Simulation summary

[LAK on r2SCAN geometries] non-crystalline InGaZnO4 formed by cooling at 3 kelvin per picosecond, O atom (bonded to 1 In, 1 Ga and 2 Zn; 3.05 Å from the defect) at interstitial H (charge -1; as H on metal; nearest metals In at 1.8 Å, Zn at 1.9 Å, Zn at 2.1 Å, Zn at 2.3 Å and In at 3.2 Å) (remark: such values missed their lab check; a learned potential made the glass; usually not the lowest form at this charge; includes a lasting rearrangement of the glass): C_Q (e²qQ/h) of ¹⁷O = -3.71 MHz